Calculated properties

## YAg5S4 (Immm)
r2SCAN results
Ag 4d electron count per atom (filled states): 9.8
occupied Ag 4d band center relative to the valence band maximum: -3.78 eV
Y 4d electron count per atom (filled states): 1.8
S 3p electron count per atom (filled states): 4.9
occupied S 3p band center relative to the valence band maximum: -3.35 eV

## Ti5PdPt2 intermetallic (P-4m2)
r2SCAN results
Ti 3d electron count per atom (filled states): 2.9
EF-referenced center of mass of the occupied Ti 3d partial DOS: -1.69 eV
Pd 4d electron count per atom (filled states): 9.2
EF-referenced center of mass of the occupied Pd 4d partial DOS: -3.94 eV
Pt 5d electron count per atom (filled states): 8.8
EF-referenced center of mass of the occupied Pt 5d partial DOS: -4.24 eV

## cesium rubidium cobalt iodide (CsRbCoI4) (P2_1/m)
r²SCAN+U+rVV10 results
I 5p electron count per atom (filled states): 5.6
occupied I 5p band center relative to the valence band maximum: -1.16 eV

## Na3NpGe2Te6 (C2/m)
r²SCAN+rVV10 results
Te 5s electron count per atom (filled states): 1.7
EF-referenced center of mass of the occupied Te 5s partial DOS: -10.49 eV
Te 5p electron count per atom (filled states): 4.5
EF-referenced center of mass of the occupied Te 5p partial DOS: -1.87 eV

## barium copper arsenide (BaCuAs2) (Cmcm)
r2SCAN results
Ba 5p electron count per atom (filled states): 6.0
EF-referenced center of mass of the occupied Ba 5p partial DOS: -13.44 eV
Cu 3d electron count per atom (filled states): 9.7
EF-referenced center of mass of the occupied Cu 3d partial DOS: -3.09 eV
As 4s electron count per atom (filled states): 1.8
EF-referenced center of mass of the occupied As 4s partial DOS: -10.79 eV

## Y2MnO2Se2 (C2/m)
r2SCAN results
Se 4p electron count per atom (filled states): 4.9
occupied Se 4p band center relative to the valence band maximum: -2.81 eV

## LaAg2In2 (I4/mmm)
r2SCAN results
In 5s electron count per atom (filled states): 1.2
EF-referenced center of mass of the occupied In 5s partial DOS: -5.59 eV
In 5p electron count per atom (filled states): 2.3
EF-referenced center of mass of the occupied In 5p partial DOS: -2.66 eV

## HfTiPd4Al2 (P-6m2)
r2SCAN results
Al 3p electron count per atom (filled states): 2.3
EF-referenced center of mass of the occupied Al 3p partial DOS: -3.02 eV

## Sn2P2S6 (C2/m)
r²SCAN+rVV10 results
Sn 5s electron count per atom (filled states): 1.9
occupied Sn 5s band center relative to the valence band maximum: -5.59 eV
Sn 5p electron count per atom (filled states): 1.6
P 3p electron count per atom (filled states): 2.9
S 3p electron count per atom (filled states): 4.5
occupied S 3p band center relative to the valence band maximum: -3.24 eV

## Ba2GaSbAs (P21/m)
r²SCAN+rVV10 results
Ba 5p electron count per atom (filled states): 6.0
EF-referenced center of mass of the occupied Ba 5p partial DOS: -13.92 eV
Ga 4s electron count per atom (filled states): 1.3
EF-referenced center of mass of the occupied Ga 4s partial DOS: -6.95 eV
Ga 4p electron count per atom (filled states): 2.4
Sb 5s electron count per atom (filled states): 1.6

## Li2Ta2Ir2GaAl (P-4m2)
r2SCAN results
Ta 5d electron count per atom (filled states): 4.0
occupied Ta 5d band center relative to the valence band maximum: -2.52 eV
Ir 5d electron count per atom (filled states): 7.9
occupied Ir 5d band center relative to the valence band maximum: -3.47 eV
Ga 4s electron count per atom (filled states): 1.1
occupied Ga 4s band center relative to the valence band maximum: -7.29 eV

## Y2Mg3Al2 intermetallic (Cmmm)
r2SCAN results
Y 4d electron count per atom (filled states): 2.5
EF-referenced center of mass of the occupied Y 4d partial DOS: -1.58 eV
Al 3p electron count per atom (filled states): 2.4
EF-referenced center of mass of the occupied Al 3p partial DOS: -2.40 eV

## CuPdPtS4 (Imma)
r2SCAN results
S 3p electron count per atom (filled states): 4.5
EF-referenced center of mass of the occupied S 3p partial DOS: -4.34 eV

## sodium aluminum sulfate (NaAl(SO4)2) (C2/m)
r2SCAN results
Al 3p electron count per atom (filled states): 0.8
occupied Al 3p band center relative to the valence band maximum: -7.13 eV
S 3p electron count per atom (filled states): 1.2
occupied S 3p band center relative to the valence band maximum: -6.56 eV
O 2p electron count per atom (filled states): 4.9
occupied O 2p band center relative to the valence band maximum: -3.20 eV

## scandium hafnium tin carbide (ScHf3Sn2C2) (P3m1)
r2SCAN results
Sc 3d electron count per atom (filled states): 1.8
EF-referenced center of mass of the occupied Sc 3d partial DOS: -2.30 eV
Hf 5d electron count per atom (filled states): 3.0
Sn 5s electron count per atom (filled states): 1.4
EF-referenced center of mass of the occupied Sn 5s partial DOS: -7.65 eV
Sn 5p electron count per atom (filled states): 2.8

## La4Pd2Ga5 intermetallic (P2/m)
r2SCAN results
Ga 4s electron count per atom (filled states): 1.2
EF-referenced center of mass of the occupied Ga 4s partial DOS: -5.99 eV
Ga 4p electron count per atom (filled states): 2.0
EF-referenced center of mass of the occupied Ga 4p partial DOS: -2.11 eV